Calculated properties

SbTeSe4 (P2/m, No. 10) by Eliashberg theory (on r2SCAN's linear response, with PBEsol's spin-orbit correction) => linear specific heat coefficient γel (r2SCAN, incl. any SOC correction) 12.71 mJ/(mol K²), r2SCAN superconducting critical temperature from the anisotropic Eliashberg equations with any spin–orbit coupling (SOC) correction applied 6.3 K, EPC constant λ 1.03, isotropic Eliashberg Tc (r2SCAN, SOC-corrected where applicable) 6.1 K, relative spread of the superconducting gap over the Fermi surface (r2SCAN, with any SOC correction) 34 %, London magnetic penetration depth of the defect-free crystal (r2SCAN plus any SOC correction) 116 nm
MgSn (P4/mmm, No. 123) by Eliashberg theory (on r2SCAN's linear response, with PBEsol's spin-orbit correction) => linear specific heat coefficient γel (r2SCAN, incl. any SOC correction) 3.39 mJ/(mol K²), r2SCAN superconducting critical temperature from the anisotropic Eliashberg equations with any spin–orbit coupling (SOC) correction applied 4.4 K, r2SCAN electron-phonon coupling constant λ including any spin-orbit correction 0.90, isotropic Eliashberg Tc (r2SCAN, SOC-corrected where applicable) 4.2 K, relative spread of the superconducting gap over the Fermi surface (r2SCAN, with any SOC correction) 41 %, London magnetic penetration depth of the defect-free crystal (r2SCAN plus any SOC correction) 28 nm
Ga4Se3S2 (C2/m) by r2SCAN with the coupling to phonons => linear specific heat coefficient γel (r2SCAN, incl. any SOC correction) 6.13 mJ/(mol K²)
Sc2W2C3 (C2/m, No. 12) by Eliashberg theory (on r2SCAN's linear response, with PBEsol's spin-orbit correction) => linear specific heat coefficient γel (r2SCAN, incl. any SOC correction) 5.96 mJ/(mol K²), r2SCAN superconducting critical temperature from the anisotropic Eliashberg equations with any spin–orbit coupling (SOC) correction applied 0.0 K, EPC constant λ 0.33, superconducting critical temperature Tc from the isotropic Eliashberg equations 0.0 K, λ⟨ω²⟩ (r2SCAN, with any SOC correction) 639 meV², logarithmic average phonon frequency ω_log in r2SCAN, including any spin-orbit correction 27.0 meV
Sc2ZrN3 (P-3m1, No. 164), spin-orbit: if heavy by r2SCAN with the coupling to phonons => linear specific heat coefficient γel (r2SCAN, incl. any SOC correction) 3.16 mJ/(mol K²)
Zr6CoBi2 (P-62m) by Eliashberg theory (on r2SCAN's linear response, with PBEsol's spin-orbit correction) => linear specific heat coefficient γel (r2SCAN, incl. any SOC correction) 20.97 mJ/(mol K²), r2SCAN superconducting critical temperature from the anisotropic Eliashberg equations with any spin–orbit coupling (SOC) correction applied 1.4 K, EPC constant λ 0.53, superconducting critical temperature Tc from the isotropic Eliashberg equations 1.2 K, London magnetic penetration depth of the defect-free crystal (r2SCAN plus any SOC correction) 79 nm, intrinsic coherence length ξ0 253.4 nm
SrMg2Zn3 (Cmmm, No. 65), spin-orbit: if heavy by r2SCAN with the coupling to phonons => linear specific heat coefficient γel (r2SCAN, incl. any SOC correction) 6.85 mJ/(mol K²)
Y2Ir2Si (C2/c) by Eliashberg theory (on r2SCAN's linear response, with PBEsol's spin-orbit correction) => linear specific heat coefficient γel (r2SCAN, incl. any SOC correction) 12.37 mJ/(mol K²), r2SCAN superconducting critical temperature from the anisotropic Eliashberg equations with any spin–orbit coupling (SOC) correction applied 2.6 K, EPC constant λ 0.63, superconducting critical temperature Tc from the isotropic Eliashberg equations 2.3 K, relative spread of the superconducting gap over the Fermi surface (r2SCAN, with any SOC correction) 40 %, London magnetic penetration depth of the defect-free crystal (r2SCAN plus any SOC correction) 111 nm
Tb2Mg3Ni2 (Cmmm, No. 65) by r2SCAN with the coupling to phonons => linear specific heat coefficient γel (r2SCAN, incl. any SOC correction) 14.33 mJ/(mol K²)
Zr2TaC2 (C2/c) by Eliashberg theory (on r2SCAN's linear response, with PBEsol's spin-orbit correction) => linear specific heat coefficient γel (r2SCAN, incl. any SOC correction) 5.07 mJ/(mol K²), r2SCAN superconducting critical temperature from the anisotropic Eliashberg equations with any spin–orbit coupling (SOC) correction applied 0.2 K, EPC constant λ 0.34, isotropic Eliashberg Tc (r2SCAN, SOC-corrected where applicable) 0.1 K, London magnetic penetration depth of the defect-free crystal (r2SCAN plus any SOC correction) 64 nm, r2SCAN superconducting coherence length in the clean limit, including any spin-orbit correction 4336 nm
HfVB4 (P6/mmm, No. 191) by Eliashberg theory (on r2SCAN's linear response, with PBEsol's spin-orbit correction) => linear specific heat coefficient γel (r2SCAN, incl. any SOC correction) 5.71 mJ/(mol K²), r2SCAN superconducting critical temperature from the anisotropic Eliashberg equations with any spin–orbit coupling (SOC) correction applied 0.3 K, EPC constant λ 0.35, isotropic Eliashberg Tc (r2SCAN, SOC-corrected where applicable) 0.2 K, London magnetic penetration depth of the defect-free crystal (r2SCAN plus any SOC correction) 40 nm, r2SCAN superconducting coherence length in the clean limit, including any spin-orbit correction 3090 nm
V3N2 (R-3c, No. 167) by r2SCAN with the coupling to phonons => linear specific heat coefficient γel (r2SCAN, incl. any SOC correction) 15.66 mJ/(mol K²)
BaRh6Si4 (P-6m2, No. 187) by r2SCAN with the coupling to phonons => linear specific heat coefficient γel (r2SCAN, incl. any SOC correction) 10.33 mJ/(mol K²)
Y2NiP2 (P63/mmc, No. 194) by r2SCAN with the coupling to phonons => linear specific heat coefficient γel (r2SCAN, incl. any SOC correction) 4.85 mJ/(mol K²)
CaTi2Rh3 (P4/mmm) by r2SCAN with the coupling to phonons => linear specific heat coefficient γel (r2SCAN, incl. any SOC correction) 11.49 mJ/(mol K²)
YZr2N3 (P-3m1, No. 164), spin-orbit: if heavy by r2SCAN with the coupling to phonons => linear specific heat coefficient γel (r2SCAN, incl. any SOC correction) 6.11 mJ/(mol K²)